Computed values

β-phase Si₃N₄ (0001) surface functionalized with OH at 6.0 groups/nm² and NH at 6.0 groups/nm², etch step (*N)SiF3 + HF(g) + H2O(g) → *NH + H2O(g) + SiF4(g) (HF breaking the last Si-N back bond, with H2O as the proton's relay; once the site has reacted with 2 HF), 1.50 nm² cell; HSE06-D3(BJ)//r²SCAN+rVV10 with a ωB97M-V cluster correction (remark: not checked against measurements; the surface is metastable, as it has a lower form); co-adsorption energy of the two reactant molecules (negative if bound): -1.12 eV; reaction energy from separated reactants to separated products: -0.81 eV; ΔE_rxn from isolated reactants to adsorbed products (before desorption): -1.66 eV; energy change on desorption of both gaseous product molecules: 0.85 eV